## (310) MgSi23 surface in Pm-3n
r²SCAN results
remark: perhaps lowered by a distortion
surface formation energy: 1.13 J/m²

## (001) scheelite-type AsO4Pr surface
r²SCAN results
surface formation energy: 0.87 J/m²

## (100) fcc Ca surface
r²SCAN results
surface formation energy: 0.49 J/m²

## KNi2Ga9 in P-62m, (0001) surface, no spin
r²SCAN results
surface formation energy: 0.76 J/m²